Simulation summary

Task: estimate the DFT (r2SCAN) result for Ti(0001)/4H-SiC(0001) contact with B substituted for Si at the interface (sheet concentration of 3.05×10¹⁴ atoms/cm²) (remark: the cell has a built-in field; a lone dopant may differ; an idealized interface; this method failed its lab check on Si and Ge).
Answer: Schottky barrier height for electrons 1.01 eV and p-type Schottky barrier height 1.59 eV